Q: What does transition-state theory on optB88-vdW//r2SCAN+rVV10 give for the reaction [C4H6O2]H* + RuO4 → [C4H6O2]ORuO2(OH)* at a full inhibitor layer of butanoic acid (bound by nPrCOOH + OH* → C4H7O2* + H2O; 3.4 per nm²) on amorphous SiO2 with 4.1×10¹⁴ OH/cm² (in-plane cell area 1.45 nm², pressure of the gas 10 Pa) (remark: not checked against measurements; one patch of a glass that a learned potential made; the slab has a lower form; with estimated vibrations)?
A: The log10 of the net rate per site in s⁻¹ at 150 °C, ignoring competing reactions is -4.4, the log10 of the net rate per site in s⁻¹ at 250 °C, ignoring competing reactions is -3.4 and the log10 of the net rate per site in s⁻¹ at 350 °C, ignoring competing reactions is -2.9.

Q: What does RPBE give for a 5-atom Al cluster on Rh(111) (lowest form found, unreacted with the surface) (remark: the same calculation in r2SCAN+rVV10 missed its lab check; a larger cell may hold a lower, longer shape)?
A: The Eb = [n E_adatom/slab − E_cluster/slab − (n − 1) E_slab]/n is 0.18 eV, the energy to remove one atom from the cluster as an isolated adatom is 0.31 eV, the energy per metal atom referenced to the bulk phase of the metal is -0.98 eV, the E_bind per atom, free-atom reference (positive = stable) is 4.14 eV and the energy cost of dividing into two surface-bound clusters with 3 and 2 atoms is 0.36 eV.

Q: What does DD-PBE0 give for substitutional N at the O site in a-InGaZnO with In:Ga:Zn = 2:3:1 (first shell of the O site before the defect is introduced: Ga at 1.87 Å, In at 2.12 and 2.14 Å) (remark: a learned potential made the glass; not checked against measurements, and a related check on crystals missed; one site in one model)?
A: The incorporation energy of ½N2 into the O vacancy (initial charge 0, final charge -1, Fermi energy at the CBM, negative if exothermic) is 0.25 eV and the incorporation energy of ½N2 into the O vacancy (initial charge +2, final charge -1, Fermi energy at the CBM, negative if exothermic) is -0.75 eV.

Q: What does r²SCAN give for Si substituting for Mo at the tetragonal MoSi2(110)/N-terminated TiN(111) coincidence interface (most stable configuration, interfacial area of 0.71 nm² per antisite, 4:9 surface-cell matching, rotated 0.1°, strains of 0.9% and 0.6% applied to TiN) (remark: an idealized interface, with no sites tried inside the TiN)?
A: The nearest-neighbor Si-N distance from the antisite atom is 1.78 Å, the nearest-neighbour Si-Si distance of the antisite atom is 2.33 Å, the Bader partial charge of the Si antisite defect atom is 0.67 e, the Hirshfeld-partitioned magnetic moment of the antisite Si is 0.00 μB and the volume of the Voronoi polyhedron around the Si antisite atom is 13.9 Å^3.

Task: estimate the DD-PBE0 result for interstitial oxygen in amorphous indium gallium oxide (In:Ga = 3:1) (site relaxing to a peroxide at q = 0, d(O–Ga) = 2.04 Å and d(O–In) = 2.14 Å on the first O, d(O–In) = 2.16, 2.32, 2.40 Å on the second) (remark: a learned potential made the glass; not checked against measurements, and a related check on crystals missed; a single hole may be bound too weakly; one site in one model).
Answer: (0/-) level's depth below the conduction band minimum 0.25 eV, (-/2-) level's depth below the conduction band minimum 1.32 eV, (0/-) level relative to the valence band maximum 2.78 eV and (-/2-) level relative to the valence band maximum 1.71 eV

Task: estimate the rev-vdW-DF2 result for the surface reaction TiCpCl3(ads) + AlCl2(ads) → TiCpCl2(ads) + AlCl3(ads) on Al-terminated γ-TiAl(110) (remark: this method missed its lab check; the program warned about an electronic state; the saddle is only one stage's, and another may be higher; a lower minimum lies just before the saddle; DFT didn't follow the whole path).
Answer: E_act vs. separately adsorbed reactants 0.13 eV

Q: What does ωB97M-V//ωB97X-D3(BJ) give for the gas-phase dissociative ionization e⁻ + ZrO(OH) → ZrO + OH⁺ + 2 e⁻ (remark: not checked against measurements; a ground state's spin is unsure; spin-contaminated)?
A: The reaction threshold energy from thermochemistry at 0 K is 18.08 eV.

Task: estimate the scalar-relativistic LDA result for an isolated system of one neutral palladium atom and one neutral tantalum atom (lowest electronic state found, relative to the separated-atom limit) (remark: not checked against measurements).
Answer: potential energy of interaction with the atoms 0.4 Å apart 7553.8 eV, potential energy of interaction with the atoms 0.45 Å apart 5229.6 eV, potential energy of interaction with the atoms 0.5 Å apart 3678.1 eV, potential energy of interaction with the atoms 0.6 Å apart 1964.0 eV, potential energy of interaction with the atoms 0.7 Å apart 1116.2 eV and potential energy of interaction with the atoms 0.8 Å apart 646.5 eV

Q: What does r2SCAN-D4//ωB97X-D3(BJ) give for the gas-phase dissociation TiCp(NMe2) → TiCp + NMe2 (remark: not checked against measurements; a ground state's spin is unsure)?
A: The dissociation energy at 0 K is 3.60 eV.

Q: What does a mean-field microkinetic model on optB88-vdW//rev-vdW-DF2 (worse than guessing on published processes) give for thermal ALD of Ru on Ru(0001) from Ru(cymene)(tmm), then O2 (doses: 10 Pa for 2 s then 100 Pa for 10 s, with 5 s purges, cymene: p-cymene, tmm: trimethylenemethane) (remark: this model missed its lab check; the model has no sink for the precursor's carbon, so any that stays limits growth; no sign that the precursor is stable)?
A: The ALD window upper limit (scan range 50–400 °C) is 400 °C.

Task: estimate the r²SCAN result for Sc-doped wurtzite GaN with Sc on 16.7% of cation sites ((0001) film, εxx = εyy = -3%, single SQS cell (Ga40Sc8N48), single ferroelectric domain) (remark: not checked against measurements).
Answer: stress-form piezoelectric constant (e33) 0.51 C/m2, stress-form piezoelectric constant (e31) -0.66 C/m2, stress-form piezoelectric constant (e15) -0.45 C/m2 and e31,f -0.82 C/m2

Task: estimate the HSE06 on r2SCAN geometries result for a Ga atom (bonded to 4 O; 2.91 Å from the defect) at interstitial H (charge -1; as a hydroxyl; nearest metals Ga at 2.4 Å, Zn at 2.6 Å, Zn at 2.6 Å, In at 2.8 Å and Ga at 2.9 Å) in amorphous In-Ga-Zn-O (In:Ga:Zn = 2:2:1) (remark: such values missed their lab check; a learned potential made the glass; it may ionize in a larger cell; metals trap two of the electrons, and in HSE06 such forms are almost never as stable as charge +1).
Answer: ⁷¹Ga QCC (C_Q) 3.3 MHz

Task: estimate the RPBE result for P substituting for Sc at the Σ11 (113)[1-10] symmetric tilt grain boundary in L12 Al3Sc (solute coverage 0.9 atoms/nm²) (remark: not checked against measurements).
Answer: E_seg (best site, relative to the matching site in bulk Al3Sc, negative if bound) -1.28 eV

Task: estimate the harmonic transition-state theory on optB88-vdW//rev-vdW-DF2 result for the reaction ScCpCl* → ScCl* + (Cp)* on Sc/Si-terminated ScSi(010) (axes c < a < b) (remark: the same calculation in rev-vdW-DF2 missed its lab check on barriers; the program warned about an electronic state; a much lower path may exist).
Answer: 200 °C forward rate constant, log10(k/s⁻¹) -2.1, 300 °C forward rate constant, log10(k/s⁻¹) 0.6, 400 °C forward rate constant, log10(k/s⁻¹) 2.6 and log10 of the backward rate constant in site⁻¹ s⁻¹ at 300 °C and unit coverages 8.7

Task: estimate the r2SCAN+rVV10 result for the reaction H2 → H* + H* on bare Co(0001) (0.84 nm² cell) (remark: this method missed its lab check on barriers).
Answer: reaction barrier from the adsorbed state 0.06 eV and apparent barrier (transition state vs. separated reactants) -0.27 eV

Q: What does RPBE give for an N dangling bond (backed by three Ga) near the interface of Al2O3 on Al0.25Ga0.75N(0001) (1.0 Å into the Al0.25Ga0.75N from interface 2, the N face, (000-1), of Al0.25Ga0.75N against Al2O3, total charge 0, reaction: N• + H2 → N-H + H) (remark: one path at one site in one model; a doubtful saddle; no saddle lies above both ends; not checked against measurements)?
A: The energy of the transition state with respect to the neutral dangling bond plus free H2 is 0.97 eV.

Q: What does BEEF-vdW on rescaled rev-vdW-DF2 geometries give for the MnP-type RhSi(011) slab in which one Rh atom 0.5 Å below the Si-terminated surface is replaced by Ni (axes chosen so that b < a < c) (remark: the same calculation in rev-vdW-DF2 missed its lab check on pure metals)?
A: The substitutional formation energy referenced to ferromagnetic solid Ni and to solid Rh is 0.50 eV and the impurity segregation energy, E(this site) − E(same site type 3.3 Å deep) is -0.13 eV.

Q: What does binary-encounter-Bethe (BEB) theory on Hartree-Fock orbitals with an ωB97M-V threshold give for gaseous HfCl2(OEt) (name: dichloro(ethoxo)hafnium) (remark: not checked against measurements; Hartree-Fock's electronic state may differ from DFT's)?
A: The maximum total electron ionization cross section σ_max is 16.7 Å² and the electron energy at which the ionization cross section peaks is 74 eV.

Task: estimate the transition-state theory on rev-vdW-DF2//r2SCAN+rVV10 result for the reaction OH* + EtOH → OEt* + H2O (EtOH = ethanol) on a-WO3 with 4.1 OH/nm² (W native oxide model) (in-plane cell area 1.46 nm², pressure of the gas 10 Pa) (remark: this method missed its lab check on sticking probabilities; one patch of a glass that a learned potential made).
Answer: kB T² d ln k/dT for the reaction from the adsorbed state at 250 °C 1.30 eV, common logarithm of the forward reaction rate coefficient (per second, from the adsorbed state) at 250 °C 0.6, log10(k_rev/s⁻¹) at 250 °C 9.0 and log10 of the fraction of impinging molecules that react at 250 °C -9.8

Task: estimate the PBE0-D3(BJ)/SMD//B3LYP-D4 result for the aqueous reaction H2O2 + In(OH)2(SbH2)(H2O) → H2O + In(OH)2(OSbH2)(H2O) (undissociated molecules at 1 mol/L in pure water, no explicit solvent) (remark: checked against only a few measurements).
Answer: reaction free energy at 25 °C -266.4 kJ/mol

Task: estimate the r2SCAN ΔSCF on r2SCAN+rVV10 geometries result for an N atom (in N2, which has no bond to the surface; bonded to N; one of 2 alike) of reacted N2O (split into N2 (with no bond to the surface) and O (on Si)) on H/Si(100)-(2×1) (1 ML, one H per dimer atom) (surface concentration Γ = 0.85 nm⁻²) (remark: not checked against measurements; other products may be lower; less sure, as electrons probably drifted into a level that the hole pulls down; a charge-transfer final state, so the main line may lie higher).
Answer: N 1s core-level shift with respect to N bound to another N in gaseous N2O -2.58 eV and core-hole screening component of the N 1s XPS shift relative to N-bonded N in gaseous N2O -2.69 eV

Task: estimate the r2SCAN+rVV10 result for wurtzite AlN with Sc on 12.5% of the cation sites (stress-free, one quasi-random Al42Sc6N48 cell).
Answer: static dielectric constant perpendicular to c at fixed strain 8.39 and clamped static relative permittivity along the c axis 10.39

Task: estimate the r²SCAN result for wurtzite GaN co-doped with Zn (4.17% of cation sites) and Zr (4.17% of cation sites) (fully relaxed, single Ga44Zn2Zr2N48 SQS, single domain) (remark: not checked against measurements).
Answer: stiffness coefficient C11 341 GPa, stiffness coefficient C12 133 GPa, stiffness coefficient C13 101 GPa, stiffness coefficient C33 366 GPa and stiffness coefficient C44 91 GPa

Task: estimate the PBE0-D3(BJ) result for gaseous InBr3(PMe3).
Answer: dipole moment of the molecule, μ 8.29 D, HOMO eigenvalue -7.68 eV, computed H-L gap 6.12 eV, zero point energy 306.2 kJ/mol, entropy at 298 K and standard pressure 527 J/(mol K) and harmonic ν̃ of the most intense IR band 981 1/cm

Task: estimate the rev-vdW-DF2//r2SCAN+rVV10 result for the removal of one surface atom as SO2(g) on 1L MoS2, adsorbed oxygen at an areal density of 2.9 atoms/nm² (1.40 nm² surface cell) (remark: not checked against measurements; an upper bound; this coverage is unstable against its neighbours, or a lower structure was missed).
Answer: energy of removal at the most favourable site found, using surface ligands where any are needed 1.05 eV

Q: What does r²SCAN give for one additional O atom incorporated in an amorphous Ru37Ta37N26 matrix (in one cell, at the most stable site, with nearby atoms Ta 1.98, Ta 2.03, Ta 2.03, Ru 2.13 Å away) (remark: a learned potential made the glass)?
A: The Bader effective charge of O is -1.24 e, the approx. partial volume V_O is 8.1 Å^3 and the maximum host-atom displacement (N atom) is 0.42 Å.

Task: estimate the HSE06 on r2SCAN geometries result for Ge:Tl (Fd-3m, [Tl] = 6.8×10²⁰ cm⁻³, 1.56% of Ge sites) (periodic dopants in charge state q = 0, undoped lattice parameters from r2SCAN, w/o SOC, CB edge taken as Ec(L)) (remark: this method missed its lab check; the band edge that is followed isn't the host's outermost in this method).
Answer: computed host band gap change from the same number of free holes alone (jellium countercharge, no dopant atoms) -0.015 eV

Q: What does rev-vdW-DF2 give for the reaction Mo(CH3)Cl* → Mo(CH3)* + Cl* on Mo(110) (remark: this method missed its lab check; an earlier saddle may be higher)?
A: The ETS − EIS, with the adsorbed reactant as initial state is 0.36 eV.

Task: estimate the HSE06 on r2SCAN geometries result for an O atom (bonded to 2 In and 1 Ga; 2.86 Å from the defect) at an O vacancy (charge 0; the missing O was bonded to 1 In and 2 Ga; nearest metals Ga at 1.4 Å, Ga at 1.6 Å, In at 2.6 Å, In at 3.8 Å and In at 3.9 Å) in amorphous In-Ga oxide (In:Ga = 1:1) (remark: such values missed their lab check; a learned potential made the glass).
Answer: ¹⁷O NMR quadrupolar coupling parameter C_Q 4.09 MHz

Task: estimate the r²SCAN result for Ga_i-N_O in beta-Ga2O3 (defect charge 0, O site with CN = 3, host d(O–Ga) = 1.84–1.94 Å).
Answer: Bader atomic charge at a single O site (distance to defect centre: 5.9 Å) -1.31 e

Q: What does a collision-limit estimate on r2SCAN-D4//PBE0-D3(BJ) give for the gas-phase reaction LaFCl2 → LaCl2 + F (remark: not checked against measurements)?
A: The log10 of an upper bound on the high-pressure rate constant in s⁻¹ at 200 °C is -56.6, the log10 of an upper bound on the high-pressure rate constant in s⁻¹ at 300 °C is -43.9 and the log10 of an upper bound on the high-pressure rate constant in s⁻¹ at 400 °C is -34.9.

Task: estimate the harmonic transition-state theory on RPBE//rev-vdW-DF2 result for Ta(NH2)* + HCl* formation from Ta(HCl)(NH2)* on the (10-11) plane of ε-TaN with a terminating N layer (remark: freeing the products takes more than this barrier; the barrier may be far too high, as the path may not begin at the reactant's lowest pose; a reactant or product has no intact minimum; further bonds break past the saddle).
Answer: 200 °C forward rate constant, log10(k/s⁻¹) 8.5, 300 °C forward rate constant, log10(k/s⁻¹) 9.1 and 400 °C forward rate constant, log10(k/s⁻¹) 9.5